At the GFN1-xTB (tight binding) level, InGa4AlP6 (P3m1) shows a mean atomic volume of 22.8 A^3/atom.
According to r2SCAN, Pb1 S1 Te1 Zn1 (P4/mmm, #123) (at 1.5 GPa) has a mean atomic volume of 25.0 A^3/atom.
According to HSE06@PBE, Mo2 O9 Sr3 (R-3c, #167) (at 6 GPa) has a theoretical direct gap Eg,dir of 4.601 eV.
According to PW91, PdNi4 (R-3m) (no spin) (remark: doubtful: it includes the strain energy of another functional's geometry) has a ΔE relative to the ferromagnetic (FM) start of 63.86 meV per Ni atom.
At the PBEsol level, GaAlO3 (Cm) shows a formation enthalpy of -2.53 eV atom⁻¹.
According to SCAN, B1 N2 Sc1 (P-4m2, #115) has a CBM effective mass of 0.65 m_0.
At the PBE level, Ge3Si3N8 (C2) (+3.6% uniaxial strain along [100]) shows a CBM effective mass of 0.33 m_0.
According to PET-OMAD-S (machine-learned potential), Ga2 In3 N5 (R3m, #160) has a formation enthalpy of -0.18 eV atom⁻¹.
At the r²SCAN+rVV10 level, Mo1 Se2 Te2 W1 (P-6m2, #187) (remark: doubtful: it includes the strain energy of another functional's geometry) shows a formation enthalpy of -0.38 eV atom⁻¹.
According to PBE, As1 Mn1 Sb1 V1 (P3m1, #156) (remark: doubtful: it includes the strain energy of another functional's geometry) has a formation enthalpy of -0.13 eV atom⁻¹.
At the PBEsol level, Mo2GaC MAX phase (P6_3/mmc, #194) (-0.75% biaxial strain in the (0001) plane) shows a density of states within about 0.2 eV of the Fermi energy of 0.552 states/eV per atom, a strain energy of 0.952 meV atom⁻¹ and a mean in-plane normal stress in the tension-positive convention of -1.537 GPa.
According to PET-OMAD-S (machine-learned potential), Ag2 Au1 Cu2 In7 (P2, #3) has a lowest zone-centre optic mode frequency (negative when imaginary) of 22.55 cm-1.